First-principles data

Within r2SCAN, SrAuGe3 (I4mm) is found to have an average DOS within approximately ±0.2 eV of the Fermi level of 0.232 states/eV per atom.